{"formula": "WCl5 adsorbed on GaN(0001), with OH on three in four of the top Ga atoms and H2O on the rest", "case": "coverage 0.95 per nm², reacted: split into WOCl4 (with O from the surface, unbound) and Cl (on Ga), 1 W-Cl bond opened", "xc": "RPBE-D3//r2SCAN+rVV10", "remark": "not checked against measurements; the slab has an unscreened polarization field; the surface is metastable, as it has a lower form; other products may be lower", "reaction energy for chemisorption from the gas, with reaction at the surface (negative = exothermic) [eV]": -2.08}
{"formula": "B₂H₆ on hydroxylated monoclinic HfO₂(001) with 7.6 bridging OH per nm²", "case": "coverage 0.95 per nm², reacted: 1 of its B on 1 O, 1 of its H on 1 Hf, rearranged, and in the adsorbate 1 B-H bond opened", "xc": "ωB97M-V//r2SCAN+rVV10", "remark": "not checked against measurements; other products may be lower", "reaction energy for chemisorption from the gas, with reaction at the surface (negative = exothermic) [eV]": -1.12}
{"formula": "NH₂ on GaAs(100)(2×2) terminated by As dimers carrying one H per dimer", "case": "coverage 0.78 per nm², reacted: NH3 (with H from the surface, unbound)", "xc": "RPBE-D3//r2SCAN+rVV10", "remark": "not checked against measurements; other products may be lower", "reaction energy for chemisorption from the gas, with reaction at the surface (negative = exothermic) [eV]": -2.08}
{"formula": "WCl₅ on W(110) precovered with 0.5 ML O in threefold hollow sites, (2×1) cell", "case": "coverage 0.88 per nm², reacted: split into WCl4 (on O and W) and Cl (on W), 1 W-Cl bond opened", "xc": "rev-vdW-DF2", "remark": "not checked against measurements; other products may be lower", "reaction energy for chemisorption from the gas, with reaction at the surface (negative = exothermic) [eV]": -3.19}
{"formula": "SiH2Cl2 adsorbed on hydroxylated monoclinic ZrO2(-111), with 2.3 terminal OH, 2.3 bridging OH and 2.3 H2O per nm²", "case": "coverage 0.75 per nm², reacted: split into SiH2 (on O) and 2 × Cl (on Zr), 2 Si-Cl bonds opened", "xc": "rev-vdW-DF2//r2SCAN+rVV10", "remark": "not checked against measurements; other products may be lower", "reaction energy for chemisorption from the gas, with reaction at the surface (negative = exothermic) [eV]": -1.58}
{"formula": "BCl₃ on the bare (110) surface of rutile GeO₂", "case": "coverage 0.93 per nm², reacted: split into BCl2 (on O) and Cl (on Ge), 1 B-Cl bond opened", "xc": "r2SCAN+rVV10", "remark": "not checked against measurements; depends on the slab's thickness; other products may be lower", "reaction energy for chemisorption from the gas, with reaction at the surface (negative = exothermic) [eV]": -2.04}
{"formula": "SiH₂Cl₂ on the bare GaSb(110) surface", "case": "coverage 0.63 per nm², reacted: split into SiH2Cl (on Sb) and Cl (on Ga), 1 Si-Cl bond opened", "xc": "RPBE-D3//r2SCAN+rVV10", "remark": "the same calculation in r2SCAN+rVV10 missed its lab check; other products may be lower", "reaction energy for chemisorption from the gas, with reaction at the surface (negative = exothermic) [eV]": -0.83}
{"formula": "hexafluoroacetylacetone (enol) adsorbed on hydroxylated bixbyite In2O3(111), with 3.4 bridging OH per nm²", "case": "coverage 0.56 per nm², reacted: split into C5HO2F6 (on In) and H (on O), 1 O-H bond opened", "xc": "HSE06-D3//r2SCAN+rVV10", "remark": "not checked against measurements; other products may be lower", "reaction energy for chemisorption from the gas, with reaction at the surface (negative = exothermic) [eV]": -1.91}
{"formula": "Sn(NMe2)4 adsorbed on bare Ta(110)", "case": "coverage 0.81 per nm², reacted: split into SnC6H18N3 (on Ta), C2H4N (on Ta) and 2 × H (on Ta), 1 Sn-N and 2 C-H bonds opened", "xc": "r2SCAN+rVV10", "remark": "this method missed its lab check", "reaction energy for chemisorption from the gas, with reaction at the surface (negative = exothermic) [eV]": -8.42}
{"formula": "NF₃ adsorbed on the hydroxylated (010) surface of β-Ga₂O₃ bearing 5.8 terminal OH/nm² and 5.8 bridging OH/nm²", "case": "coverage 0.73 per nm², reacted: split into NOF (with O from the surface, unbound) and 2 × F (on Ga), 2 F-N bonds opened", "xc": "r2SCAN+rVV10", "remark": "not checked against measurements; other products may be lower", "reaction energy for chemisorption from the gas, with reaction at the surface (negative = exothermic) [eV]": -4.50}
{"formula": "O₃ on the clean SrO-terminated tetragonal SrTiO₃(001) surface", "case": "coverage 0.83 per nm², reacted: split into O (on O and Sr) and O2 (on Sr), 1 O-O bond opened", "xc": "HSE06-D3//r2SCAN+rVV10", "remark": "the real surface's reconstruction is left out; other products may be lower", "reaction energy for chemisorption from the gas, with reaction at the surface (negative = exothermic) [eV]": -1.76}
{"formula": "O₃ on the bare ZrN(100) surface", "case": "coverage 0.73 per nm², reacted: split into 3 × O (on Zr), 2 O-O bonds opened", "xc": "r2SCAN+rVV10", "remark": "this method missed its lab check; other products may be lower", "reaction energy for chemisorption from the gas, with reaction at the surface (negative = exothermic) [eV]": -13.11}
{"formula": "CF₂/H:4H-SiC(000-1), with each top-layer C bonded to a single H", "case": "coverage 1.02 per nm², reacted: CHF2 (with H from the surface, on C)", "xc": "RPBE-D3//r2SCAN+rVV10", "remark": "not checked against measurements; other products may be lower", "reaction energy for chemisorption from the gas, with reaction at the surface (negative = exothermic) [eV]": -2.46}
{"formula": "SiHCl₃ on an a-Al₂O₃ slab with a surface density of 7.2 F per nm²", "case": "coverage 0.90 per nm², reacted: split into SiHCl2 (on O) and Cl (on Al), 1 Si-Cl bond opened", "xc": "rev-vdW-DF2//r2SCAN+rVV10", "remark": "not checked against measurements; one small patch, and a learned potential made the glass; the surface is metastable, as it has a lower form; other products may be lower", "reaction energy for chemisorption from the gas, with reaction at the surface (negative = exothermic) [eV]": -1.09}
{"formula": "EtSH adsorbed on zinc-blende ZnS(110), with one H2S for each top Zn, a third of them split into SH and H", "case": "coverage 0.82 per nm², reacted: its S on 1 Zn, H2S came loose from the slab, and in the surface 1 S-Zn bond opened", "xc": "ωB97M-V//r2SCAN+rVV10", "remark": "not checked against measurements; other products may be lower", "reaction energy for chemisorption from the gas, with reaction at the surface (negative = exothermic) [eV]": -0.63}
{"formula": "atomic N adsorbed on AlN(10-10), with one NH2 on each top Al and one H on each top N", "case": "coverage 1.08 per nm², reacted: N2H2 (with NH2 from the surface, on Al)", "xc": "HSE06-D3//r2SCAN+rVV10", "remark": "not checked against measurements; other products may be lower", "reaction energy for chemisorption from the gas, with reaction at the surface (negative = exothermic) [eV]": -2.59}
{"formula": "OH on β-Si₃N₄(10-10) with surface coverages of 4.5 NH₂/nm² and 4.5 NH/nm²", "case": "coverage 0.76 per nm², reacted: OH2 (with H from the surface, unbound)", "xc": "RPBE-D3//r2SCAN+rVV10", "remark": "not checked against measurements; other products may be lower", "reaction energy for chemisorption from the gas, with reaction at the surface (negative = exothermic) [eV]": -1.55}
{"formula": "SiMe3Cl adsorbed on bare anatase TiO2(001)", "case": "coverage 0.78 per nm², reacted: split into SiC3H9 (on O) and Cl (on Ti), 1 Si-Cl bond opened", "xc": "r2SCAN+rVV10", "remark": "not checked against measurements; the real surface's reconstruction is left out; the surface is metastable, as it has a lower form; other products may be lower", "reaction energy for chemisorption from the gas, with reaction at the surface (negative = exothermic) [eV]": -2.40}
{"formula": "NF₃ on the bare Cu₂O(111) surface", "case": "coverage 0.81 per nm², reacted: split into NO (with O from the surface, unbound) and 3 × F (on Cu), 3 F-N bonds opened", "xc": "RPBE-D3//r2SCAN+rVV10", "remark": "not checked against measurements; other products may be lower", "reaction energy for chemisorption from the gas, with reaction at the surface (negative = exothermic) [eV]": -3.55}
{"formula": "Nb(110) with adsorbed O₂ and no other surface species or termination layer", "case": "coverage 0.81 per nm², reacted: split into 2 × O (on Nb), 1 O-O bond opened", "xc": "vdW-DF2", "remark": "the same calculation in r2SCAN+rVV10 missed its lab check", "reaction energy for chemisorption from the gas, with reaction at the surface (negative = exothermic) [eV]": -9.80}
{"formula": "CF on a distorted clean cubic TaN(100) surface", "case": "coverage 0.65 per nm², reacted: split into C (on N and Ta) and F (on Ta), 1 C-F bond opened", "xc": "RPBE", "remark": "the same calculation in r2SCAN+rVV10 missed its lab check; the thin slab distorts; the surface is metastable, as it has a lower form; other products may be lower", "reaction energy for chemisorption from the gas, with reaction at the surface (negative = exothermic) [eV]": -6.62}
{"formula": "F₂ on Si(111) whose top Si atoms each carry one CH₃", "case": "coverage 0.87 per nm², reacted: split into CH3F (with CH3 from the surface, unbound) and F (on Si), 1 F-F bond opened", "xc": "HSE06-D3//r2SCAN+rVV10", "remark": "not checked against measurements", "reaction energy for chemisorption from the gas, with reaction at the surface (negative = exothermic) [eV]": -5.97}
{"formula": "ClF₃ on fluorinated cubic bixbyite Y₂O₃(111) with F_br at 3.1 nm⁻²", "case": "coverage 0.52 per nm², reacted: split into F2Cl (on Y) and F (on Y), 1 Cl-F bond opened", "xc": "RPBE-D3//r2SCAN+rVV10", "remark": "not checked against measurements; other products may be lower", "reaction energy for chemisorption from the gas, with reaction at the surface (negative = exothermic) [eV]": -3.68}
{"formula": "Cu(100) with adsorbed Si₂H₆ and no other surface species or termination layer", "case": "coverage 0.99 per nm², reacted: split into 2 × SiH3 (on Cu), 1 Si-Si bond opened", "xc": "vdW-DF2", "remark": "the same calculation in r2SCAN+rVV10 missed its lab check; other products may be lower", "reaction energy for chemisorption from the gas, with reaction at the surface (negative = exothermic) [eV]": 0.01}
{"formula": "WCl5 adsorbed on bare C54-TiSi2(001)", "case": "coverage 0.64 per nm², reacted: split into WCl4 (on Si and Ti) and Cl (on Ti), 1 W-Cl bond opened", "xc": "r2SCAN+rVV10", "remark": "not checked against measurements; the thin slab distorts; the surface is metastable, as it has a lower form; other products may be lower", "reaction energy for chemisorption from the gas, with reaction at the surface (negative = exothermic) [eV]": -7.42}
{"formula": "ZrCl₄ on the bare IrO₂(110) surface", "case": "coverage 0.83 per nm², reacted: split into ZrCl3 (on Ir and O) and Cl (on Ir), 1 Zr-Cl bond opened", "xc": "rev-vdW-DF2", "remark": "the same calculation in r2SCAN+rVV10 missed its lab check; the thin slab distorts; other products may be lower", "reaction energy for chemisorption from the gas, with reaction at the surface (negative = exothermic) [eV]": -5.25}
{"formula": "BF3 adsorbed on bare rutile SnO2(110)", "case": "coverage 0.78 per nm², reacted: split into BF2 (on O and Sn) and F (on Sn), 1 B-F bond opened", "xc": "ωB97M-V//r2SCAN+rVV10", "remark": "not checked against measurements; depends on the slab's thickness; other products may be lower", "reaction energy for chemisorption from the gas, with reaction at the surface (negative = exothermic) [eV]": -2.34}
{"formula": "CF₂ on (1×1)-H/Co(0001), H at fcc sites", "case": "coverage 1.19 per nm², reacted: CHF2 (with H from the surface, on Co)", "xc": "r2SCAN+rVV10", "remark": "not checked against measurements; other products may be lower", "reaction energy for chemisorption from the gas, with reaction at the surface (negative = exothermic) [eV]": -1.77}
{"formula": "GaMe3 adsorbed on α-cristobalite SiO2(101) with 4.9 OCH3 per nm²", "case": "coverage 0.61 per nm², reacted: split into GaC2H6 (on O) and C2H6 (with CH3 from the surface, unbound), 1 Ga-C bond opened", "xc": "rev-vdW-DF2//r2SCAN+rVV10", "remark": "not checked against measurements; other products may be lower", "reaction energy for chemisorption from the gas, with reaction at the surface (negative = exothermic) [eV]": -2.11}
{"formula": "MoCl₅/Si₀.₅Ge₀.₅(100)-p(2×2), bare surface, buckled dimers", "case": "coverage 0.82 per nm², reacted: split into MoCl3 (on Ge and Si) and 2 × Cl (on Si), 2 Mo-Cl bonds opened", "xc": "RPBE-D3//r2SCAN+rVV10", "remark": "the same calculation in r2SCAN+rVV10 missed its lab check; one random arrangement of the alloy; other products may be lower", "reaction energy for chemisorption from the gas, with reaction at the surface (negative = exothermic) [eV]": -3.84}
{"formula": "W(NtBu)2(NMe2)2 adsorbed on bare TiN(111), ending in Ti", "case": "coverage 0.68 per nm², reacted: split into WC10H24N3 (on Ti), C2H5N (on Ti) and H (on Ti), 1 W-N and 1 C-H bonds opened", "xc": "r2SCAN+rVV10", "remark": "this method missed its lab check; the slab's magnetism is unchecked; the slab's magnetism is probably much exaggerated; other products may be lower", "reaction energy for chemisorption from the gas, with reaction at the surface (negative = exothermic) [eV]": -7.78}
{"formula": "SiH2(NHtBu)2 adsorbed on bare Pd(111)", "case": "coverage 0.61 per nm², reacted: split into SiC8H20N2 (on Pd) and 2 × H (on Pd), 2 Si-H bonds opened", "xc": "rev-vdW-DF2", "remark": "the same calculation in r2SCAN+rVV10 missed its lab check", "reaction energy for chemisorption from the gas, with reaction at the surface (negative = exothermic) [eV]": -3.88}